Computed values

Mg2CdSnO4 in Pm by DFT-r2SCAN -> conduction-band effective mass 0.62 m_e
half-Heusler ScPdSb by DFT-r2SCAN -> conduction-band effective mass 0.82 m_e
cubic double perovskite Ba2BiSbO6, +2.4% (001) biaxial strain, out-of-plane dimension fixed by DFT-PBE -> conduction-band effective mass 0.31 m_e
ZrHf2S4Se2 in P3m1 by r2SCAN+rVV10 -> conduction-band effective mass 0.55 m_e
ordered Ba0.5Sr0.5TiO3 in P4/mmm by DFT-PBEsol -> conduction-band effective mass 0.55 m_e
MnSiN2 in Pna21 by DFT-r2SCAN -> conduction-band effective mass 2.65 m_e
AlScInN3 in C2/m, C2 order with 57% unlike pairs by vdW-DF-C09 -> conduction-band effective mass 0.25 m_e
NaInW2O8 in P2 by DFT-PBEsol (remark: doubtful) -> conduction-band effective mass 3.32 m_e
CuAu-ordered AlInAs2 in P-4m2, +2.4% biaxial strain in the (001) plane by rSCAN -> conduction-band effective mass 0.08 m_e
ordered In0.5Al0.5As0.5P0.5 in Pmm2, -3% (001) biaxial strain, out-of-plane dimension fixed by DFT-PBEsol -> conduction-band effective mass 0.29 m_e
α-quartz GeO2 by DFT (LDA) -> conduction-band effective mass 0.43 m_e
GeSiN2O in Cc, under biaxial strain of +3% in the (001) plane by GLLB-SC -> conduction-band effective mass 0.41 m_e
SrZrO3 in Imma by rev-vdW-DF2 -> conduction-band effective mass 0.61 m_e
ordered Sn0.5Si0.5C in P3m1 by DFT-PBEsol -> conduction-band effective mass 0.32 m_e
KLiNb2O6 in R32 by MS2 -> conduction-band effective mass 0.50 m_e
SnGeSiN4 in Pm, +4.5% biaxial strain in the (100) plane by DFT-PBE -> conduction-band effective mass 0.22 m_e
Pb2SnHfO6 in R3m by DFT-PBEsol -> conduction-band effective mass 0.35 m_e
Zn3SiO5 in P4/nmm, under biaxial strain of +1% in the (001) plane by DFT (LDA) -> conduction-band effective mass 0.27 m_e
Cs2SnBr3I3 in Fmm2, applied [001]–[010] shear of +4.5% by DFT-PBEsol (remark: doubtful: the gap is so narrow that the bands may be inverted) -> conduction-band effective mass 0.23 m_e
O3-NaCrO2 by DFT-PBEsol (remark: not the ground state) -> conduction-band effective mass 1.42 m_e
ordered MgZr0.5Ti0.5O3 in P4/mmm by DFT-PBE -> conduction-band effective mass 0.27 m_e
Li2SbNbO6 in R-3 by DFT-PBEsol -> conduction-band effective mass 0.71 m_e
MoWO6 in P4/mmm by DFT-PBEsol (remark: doubtful: the gap is so narrow that the bands may be inverted) -> conduction-band effective mass 0.21 m_e
CdPtBr6 in R-3m by PBE+D3(BJ) (remark: doubtful) -> conduction-band effective mass 0.27 m_e